{"formula": "Sr2MnZnO2Te2", "sg": "Cm", "xc": "PBEsol", "heat of formation [eV atom⁻¹]": -1.58}
{"formula": "SrSnS2", "sg": "R-3m", "xc": "PBEsol", "heat of formation [eV atom⁻¹]": -1.29}
{"formula": "Lu3GaAlN5", "sg": "I4mm", "xc": "PET-OMat-S (machine-learned potential)", "heat of formation [eV atom⁻¹]": -1.25}
{"formula": "TaIr2Ga", "sg": "I4/mmm", "xc": "HSE06", "heat of formation [eV atom⁻¹]": -0.79}
{"formula": "Al6P5As", "sg": "P-4m2", "xc": "PBEsol", "heat of formation [eV atom⁻¹]": -0.55}
{"formula": "Sr2AuN", "sg": "R-3m", "xc": "LAK", "remark": "doubtful: it includes the strain energy of another functional's geometry", "heat of formation [eV atom⁻¹]": -0.84}
{"formula": "Cr2MoCo", "sg": "Fm-3m", "xc": "r²SCAN", "remark": "doubtful", "heat of formation [eV atom⁻¹]": 0.26}
{"formula": "ZnGaAsS", "sg": "R3m", "xc": "WC", "remark": "doubtful: it includes the strain energy of another functional's geometry", "heat of formation [eV atom⁻¹]": -0.53}
{"formula": "Na2Mg2PSb", "sg": "P4mm", "xc": "PBEsol", "heat of formation [eV atom⁻¹]": -0.53}
{"formula": "Ta3MoV2C6", "sg": "P4mm", "xc": "OFR2", "heat of formation [eV atom⁻¹]": -0.51}
{"formula": "NaAgAl2S2Te2", "sg": "C2", "xc": "MACE-MPA-0+D3(BJ) (machine-learned potential)", "heat of formation [eV atom⁻¹]": -0.73}
{"formula": "V2CuPd5", "sg": "I4/mmm", "xc": "r²SCAN", "heat of formation [eV atom⁻¹]": -0.20}
{"formula": "LiIBr2", "sg": "R-3m", "xc": "PBEsol", "heat of formation [eV atom⁻¹]": -0.96}
{"formula": "ZrSe", "sg": "Cmcm", "xc": "RPA@r2SCAN", "remark": "doubtful: it includes the strain energy of another functional's geometry", "heat of formation [eV atom⁻¹]": -1.47}
{"formula": "MgZnTe2", "sg": "Pmn2_1", "xc": "SevenNet-l3i5 (machine-learned potential)", "heat of formation [eV atom⁻¹]": -0.67}
{"formula": "NbPdCu4", "sg": "F-43m", "xc": "PET-OMat-S (machine-learned potential)", "heat of formation [eV atom⁻¹]": -0.10}